Simulation summary

Q: What does HSE06 hybrid DFT give for Hf2GeN (P63/mmc) (+1.2% biaxial strain in the (0001) plane)?
A: The lowest optical phonon at the zone centre (negative if imaginary) is 65.10 cm⁻¹.

Task: estimate the r2SCAN meta-GGA result for Nb2PtAl3 (Cmmm) (+2% biaxial strain in the (001) plane).
Answer: lowest optical phonon at the zone centre (negative if imaginary) 66.51 cm⁻¹

Q: What does WC give for KLiTe (P-6m2, #187)?
A: The lowest optical phonon at the zone centre (negative if imaginary) is 93.90 cm⁻¹.

Q: What does DFT (PBEsol) give for AgPt2Si (C2/m)?
A: The lowest optical phonon at the zone centre (negative if imaginary) is 58.50 cm⁻¹.

Task: estimate the r2SCAN meta-GGA result for YPt2Cu (P4/mmm, #123) (on the lattice of YPt2Pd).
Answer: lowest optical phonon at the zone centre (negative if imaginary) 43.71 cm⁻¹, resistivity from phonons at 300 K (in the basal plane) 12.71 μΩ cm, resistivity from phonons at 300 K (along c) 10.21 μΩ cm, electron-phonon coupling constant λ 0.179 and electrons' mean free path at 300 K 23.85 nm

Task: estimate the DFT (PBEsol) result for BaCa2P2 (P-3m1, #164) (-1.5% uniaxial strain along [11-20]).
Answer: lowest optical phonon at the zone centre (negative if imaginary) 80.03 cm⁻¹, mean electronic relative permittivity 7.059 and long-wavelength refractive index (mean over directions) 2.657

Q: What does DFT (PBEsol) give for NbW5Mo2 (I4/mmm)?
A: The lowest optical phonon at the zone centre (negative if imaginary) is 117.3 cm⁻¹, the resistivity from phonons at 300 K (in the basal plane) is 4.369 μΩ cm, the resistivity from phonons at 300 K (along c) is 4.404 μΩ cm, the electron-phonon coupling constant λ is 0.246 and the electrons' mean free path at 300 K is 20.59 nm.

Task: estimate the DFT (PBEsol) result for Mg3Cd2ZnS6 (P-4m2).
Answer: lowest optical phonon at the zone centre (negative if imaginary) 41.52 cm⁻¹, mean electronic relative permittivity 5.066, mean lattice thermal conductivity at 300 K 8.234 W/(m K), lattice thermal conductivity across the c axis at 300 K 9.643 W/(m K), lattice thermal conductivity along the c axis at 300 K 5.418 W/(m K) and mean lattice thermal conductivity at 300 K with a single isotope of each element 8.476 W/(m K)